With mBEEF, we obtain for Mn₂CaNAs (Cmcm) (remark: not the ground state) a computed electronic band gap of 0.00 eV.